First-principles data

Task: estimate the DFT-PBEsol result for Sr2MnNiO6 (P4/mmm) (remark: doubtful).
Answer: spin polarization near E_F 60.00 %